Computed values

[r2SCAN+rVV10] polar Pca2₁ phase of ZrO2 with 6.25 cat.% Tb and compensating vacancies on 1.56% of O sites, stress-free, one quasi-random Zr30Tb2O63 cell: mean atomic charge of Tb from Bader analysis = 2.21 e, mean atomic charge of Zr from Bader analysis = 2.69 e, mean atomic charge of O from Bader analysis = -1.35 e
[r2SCAN+rVV10] Tb-doped, O-deficient tetragonal Hf0.5Zr0.5O2 (P42/nmc) with Tb on 12.5% of cation sites and compensating vacancies on 3.12% of O sites, stress-free, one quasi-random Hf14Zr14Tb4O62 cell (remark: the tetragonal cell is distorted, and is tetragonal only on average; nearer to cubic than to tetragonal): mean atomic charge of Tb from Bader analysis = 2.22 e, mean atomic charge of Hf from Bader analysis = 2.73 e, mean atomic charge of Zr from Bader analysis = 2.70 e, mean atomic charge of O from Bader analysis = -1.37 e